- Zn4P2Se in I-4m2, temperature: 300, doping: 18: a constant relaxation time in r2SCAN with spin-orbit coupling constant-τ Seebeck coefficient α (n-type, carrier concentration 10¹⁸/cm³, 300 K) -265 μV K⁻¹, S (CRTA, p = 10¹⁸ cm⁻³, T = 300 K) 480 μV K⁻¹